First-principles data

Task: estimate the DFT (r2SCAN) result for the (100) surface of Sc4CN (P2/m, no. 10) (terminated by 2 Sc over CN).
Answer: WF 3.76 eV

Task: estimate the DFT (r2SCAN) result for the (01-12) surface of Ru3Ti2As2 (R3m, no. 160) (terminated by half a plane of Ru over 2 Ti).
Answer: WF 3.84 eV

Q: What does DFT (r2SCAN) give for the (11-20) surface of GaCoHf (P-62m, no. 189) (terminated by 2 Ga over 3 Co)?
A: The WF is 4.31 eV.

Q: What does DFT (r2SCAN) give for the (110) surface of CuCo3N (Pm-3m, no. 221) (terminated by 2 Co over CoCuN)?
A: The WF is 4.30 eV.

Q: What does DFT (r2SCAN) give for the (001) surface of ZnPt3O6 (Cmmm) (ending in half a plane of Pt2O2 over ZnPtO4)?
A: The WF is 6.42 eV.

Task: estimate the r2SCAN+rVV10 result for the (010) surface of La6As5Se (C2/m, no. 12) (terminated by La2AsSe over La2As2).
Answer: WF 2.78 eV

Task: estimate the DFT (r2SCAN) result for the (11-21) surface of Ga2Rh3La (P6/mmm, no. 191) (terminated by Rh over LaRh2Ga2).
Answer: WF 4.26 eV

Q: What does r2SCAN+rVV10 give for the (111) surface of rock-salt LaSe (Fm-3m) (ending in La over Se)?
A: The WF is 3.37 eV.

Q: What does DFT (r2SCAN) give for the (100) surface of antiperovskite TlSm3C (terminated by Sm2C over SmTl)?
A: The WF is 3.19 eV.

Task: estimate the DFT (r2SCAN) result for the (100) surface of AlCo2U2 (P4/mbm, no. 127) (terminated by Co over U).
Answer: WF 3.76 eV

Q: What does DFT (r2SCAN) give for the (10-10) surface of TiP-type ZrAs (terminated by As (out of Zr2As) over 2 Zr (out of Zr2As) and 2 As)?
A: The WF is 4.07 eV.

Q: What does r2SCAN+rVV10 give for the (111) surface of Cr2ZnTe4 (Fd-3m, no. 227) (terminated by Cr over Zn)?
A: The WF is 3.71 eV.

Q: What does DFT (r2SCAN) give for the (101) surface of AuPt3Sr2Si4 (P-4m2, no. 115) (terminated by 2 Sr over PtSi)?
A: The WF is 1.89 eV.

Q: What does DFT (r2SCAN) give for the (01-12) surface of ordered Mg0.25Zn0.75 (R-3m, no. 166) (terminated by 3 Zn over Mg)?
A: The WF is 4.25 eV.

Q: What does DFT (r2SCAN) give for the (001) surface of Nb10LiO18 (P21/c, no. 14) (terminated by half a plane of O over O, Nb, half a plane of O, Nb, 2 O, Nb, O, O, O, Nb, O, Nb, Li, Nb, O, Nb, O, O, O, Nb, 2 O, Nb and 2 O)?
A: The WF is 4.59 eV.

Q: What does DFT (r2SCAN) give for the (011) surface of BaO3 (Aea2, no. 41) (terminated by half a plane of O over 2 O)?
A: The WF is 4.09 eV.

Q: What does DFT (r2SCAN) give for the (111) surface of Pt7Co (Fm-3m, no. 225) (terminated by CoPt3 over 4 Pt)?
A: The WF is 5.49 eV.

Task: estimate the DFT (r2SCAN) result for the (100) surface of In4PtIrBa2 (Amm2, no. 38) (terminated by half a plane of In over BaPt).
Answer: WF 3.34 eV

Task: estimate the DFT (r2SCAN) result for the (101) surface of Co2CeGe2 (I4/mmm, no. 139) (terminated by Co over Ge).
Answer: WF 4.80 eV

Task: estimate the DFT (r2SCAN) result for the (001) surface of SrCo2Ge2 (I4/mmm) (ending in Ge over 2 Co).
Answer: WF 4.85 eV

Task: estimate the DFT (r2SCAN) result for the (001) surface of WTa (C2/m, no. 12) (terminated by Ta over W).
Answer: WF 3.76 eV

Task: estimate the DFT (r2SCAN) result for the (101) surface of SmCo2In (Pmma) (ending in Co over In).
Answer: WF 4.17 eV

Q: What does DFT (r2SCAN) give for the (001) surface of Mo3W2V2 (C2/m, no. 12) (terminated by half a plane of Mo over V)?
A: The WF is 3.66 eV.

Q: What does DFT (r2SCAN) give for the (0001) surface of Nb4VS8 (P63/mmc) (ending in V over 4 S)?
A: The WF is 3.09 eV.

Q: What does DFT (r2SCAN) give for the (112) surface of tetragonal Nb5Ge3 (terminated by Ge over 2 Nb)?
A: The WF is 4.28 eV.

Task: estimate the DFT (r2SCAN) result for the (101) surface of Ir3NiTi4 (I4/mmm, no. 139) (terminated by half a plane of Ni over Ti).
Answer: WF 3.85 eV

Q: What does DFT (r2SCAN) give for the (001) surface of ReMgSr2O6 (C2/m, no. 12) (terminated by Mg over O)?
A: The WF is 2.67 eV.

Q: What does DFT (r2SCAN) give for the (10-12) surface of SnV2O6 (P-31m) (ending in O over half a plane of Sn and O)?
A: The WF is 5.15 eV.

Q: What does DFT (r2SCAN) give for the (112) surface of In4AuEu (Cmcm, no. 63) (terminated by In over Au)?
A: The WF is 3.96 eV.

Q: What does DFT (r2SCAN) give for the (100) surface of L12 Fe3Al (Pm-3m) (ending in FeAl over 2 Fe)?
A: The WF is 4.59 eV.

Task: estimate the DFT (r2SCAN) result for the (100) surface of L12 Pt3Y (Pm-3m, no. 221) (terminated by YPt over 2 Pt).
Answer: WF 3.90 eV

Task: estimate the DFT (r2SCAN) result for the (100) surface of Sn3Gd8O8 (C2/m, no. 12) (terminated by Sn over O).
Answer: WF 3.30 eV